Computed values

InGaZnO4 in a low-density amorphous state at 5.53 g/cm³, O atom (neighbours Ga at 1.89 Å (which has 4 O), Zn at 1.89 Å (3 O), Zn at 2.08 Å (4 O), In at 2.28 Å (5 O); 2.64 Å from the defect) at an O vacancy holding one H (charge +1; as H on metal; the missing O was bonded to 2 In and 1 Zn; nearest metals In at 2.1 Å, In at 2.1 Å, Zn at 2.7 Å, Zn at 3.6 Å and Zn at 3.6 Å); r²SCAN ΔSCF (remark: not checked against measurements; a learned potential made the glass; without the cell's charged background, about 0.2 eV higher per unit of positive charge); ΔBE(O 1s) relative to the O mean in the defect-free film 0.64 eV
clean RuAl(110) surface, Cl atom (in Cl2Si; bonded to Si, and to Ru of the surface) of reacted SiCl4 (split into Cl2Si (on Ru) and 2 × Cl (on Al and Ru)), coverage 1.00 per nm²; RPBE ΔSCF on r²SCAN+rVV10 geometries (remark: not checked against measurements; other products may be lower); Cl 2p3/2 binding energy shift relative to Cl bonded to Si in gas-phase SiCl4 (work function of the adsorbate-free surface added) -2.75 eV